Simulation summary

Q: What does DFT (PBEsol) give for CoPdNi3 (No. 44) (uniaxial strain ε = -1.2% along [001])?
A: The longest distance from Co to its first shell of neighbours is 2.709 Å and the mean transverse strain is 0.393 %.

In the lab, Be2C (Fm-3m) shows a formation enthalpy of -28 kcal/mol (298 K).
Task: estimate the WC result for antifluorite beryllium carbide.
Answer: formation energy -0.26 eV/atom

Q: What does r2SCAN meta-GGA give for Zr4TiC4 (No. 87)?
A: The density of states within about 0.2 eV of the Fermi level is 0.284 states/eV per atom.

Q: What does PET-OMat-S (machine-learned potential) give for Hf4NbWN6 (No. 38) (remark: without LO-TO splitting)?
A: The highest zone-center phonon frequency is 640 cm-1.